DFT results

Crystal  Method  Ga-F bond length in the first product (bond formed by the reaction) [Å]  Mayer bond index for the Ga-F bond formed in the first product  First product's Hirshfeld charge on gallium [e]  r_H–C (new bond in product 2) [Å]  Mayer bond index for the H-C bond formed in the second product
the gas-phase protolysis Ga(C2H5)F2 + HF → GaF3 + C2H6  ωB97X-D3(BJ)  1.73  1.06  0.83  1.10  0.98